According to vdW-DF-C09, Ta2WMo2C5 (P3m1) (+2% biaxial strain in the (0001) plane) has a density of states within about 0.2 eV of the Fermi level of 0.413 states/eV per atom.
According to GFN1-xTB (tight binding), orthorhombic Si3GeSn2 (Imm2) (-1.6% uniaxial strain along [001]) has an energy relative to the unstrained cell of 0.841 meV/atom and a uniaxial stress, positive in tension of -0.801 GPa.